Computed values

compound	symmetry	method	enthalpy of formation [eV per atom]
KGe3N3	C2/m	r2SCAN meta-GGA	-0.07
IrZn₂Sb (iridium zinc antimonide)	#102	r2SCAN+rVV10	-0.09
CuW₂O₆ (copper tungsten oxide)	#99	r2SCAN meta-GGA	-2.00
RuIrSe₄ (ruthenium iridium selenide)	#62	r2SCAN+rVV10	-0.47
Sr₂N (strontium nitride)	#166	r2SCAN+rVV10	-0.72
La2MgPtSe5	Pc	r2SCAN+rVV10	-1.68
Mo₃VNa₂K₂O₁₂	#9	r2SCAN meta-GGA	-2.27
CuGaCrO₄ (copper gallium chromium oxide)	#74	r2SCAN+U	-1.85
BiRuTaO₇ (bismuth ruthenium tantalum oxide)	#1	r2SCAN+rVV10	-1.81
Zr2Fe2Sn	P4/mbm	r2SCAN meta-GGA	-0.23
Cd₂BeO₃ (cadmium beryllium oxide)	#113	r2SCAN meta-GGA	-1.75
Ta₅B₃ (tantalum boride)	#10	r2SCAN meta-GGA	-0.64
NiSb₃O₆	#55	r2SCAN+U+rVV10	-1.45
TiMoCo₂Ge₂ (titanium molybdenum cobalt germanide)	#115	r2SCAN+rVV10	-0.44
NiAl3Ge3	P-3m1	r2SCAN meta-GGA	-0.20
CrTi2O6	I41md	r2SCAN+U	-2.85